DFT results

When CuCa$_2$SrBa (P4/mmm, No. 123) is calculated with PET-OMat-S (machine-learned potential), the bulk modulus is 15 GPa.

When GaB$_3$P$_2$Sb$_2$ (Cmm2, No. 35) is calculated with r²SCAN, the bulk modulus is 106 GPa.

When SnCdSeO$_6$ (P312, No. 149) is calculated with GGA-PBEsol, the bulk modulus is 125 GPa.

We ran rigid-ion Morse (force field) on Sc$_2$Sr$_3$O$_6$ (I4/mmm, No. 139) and found that its bulk modulus is 106 GPa.

When ZrSiC$_2$ (P3m1, No. 156) is calculated with SOGGA11, the bulk modulus is 168 GPa.

We ran HSE on SrMgCu2Ag2 (P-3m1) and found that its bulk modulus is 50 GPa.

We ran SevenNet-l3i5 (machine-learned potential) on Mg2SiGeSb4 (I-4) and found that its bulk modulus is 40 GPa.

We ran GGA-PBEsol on B$_2$Al$_2$NP$_3$ (C2, No. 5) and found that its bulk modulus is 143 GPa.

When CdMg4O5 (I-4m2) is calculated with r²SCAN, the bulk modulus is 121 GPa.

We ran GGA-PBEsol on Ge$_2$Si$_2$C (R3m, No. 160) and found that its bulk modulus is 96 GPa.

When BeCdZn2S4 (I-42m) is calculated with PET-OMat-S (machine-learned potential), the bulk modulus is 70 GPa.

We ran r²SCAN on Ga$_3$Ti$_2$N$_5$ (Imm2, No. 44) and found that its bulk modulus is 195 GPa.